First-principles data

hexagonal Pt2Ga (P63/mmc); PET-OMat-S (machine-learned potential) (remark: without LO-TO splitting); highest zone-center phonon 211 cm-1